Calculated properties

## Y8Fe2InGa5 [I4/mmm], on the lattice of Sc8Fe2InGa5
DFT (PBEsol) results
electronic DOS in a window of about ±0.4 eV centered on the Fermi energy: 0.552 states/eV per atom

## monoclinic In2Al4N3As3 [Cm]
optPBE-vdW results
electronic DOS in a window of about ±0.4 eV centered on the Fermi energy: 0.085 states/eV per atom